{"formula": "MoCl4* dissociation to MoCl3* + Cl* on O/Mo(321) with 10.8 O atoms/nm²", "case": "1.11 nm² surface supercell", "xc": "RPBE//rev-vdW-DF2", "remark": "the layer rearranges into a higher form than its reference, and a lower one may exist", "energy of the activated complex relative to the reactant in the gas phase [eV]": -0.93, "ΔETS relative to the clean surface (gas-phase reference for both) [eV]": 2.80}
{"formula": "reaction Si2Cl6* → 2 SiCl3* on Ni/Si-terminated NiSi(111) precovered with 1.9 dmap per nm²", "case": "1.54 nm² cell, dmap: 1-dimethylamino-2-propoxide", "xc": "RPBE//rev-vdW-DF2", "remark": "the layer has a lower arrangement that the search missed; only an estimate, as no saddle converged", "energy of the activated complex relative to the reactant in the gas phase [eV]": 2.87}